Mg₂BiAsP₂ in No. 1 / HSE06 hybrid DFT / average distance from Bi to its 2 nearest neighbors: 2.700 Å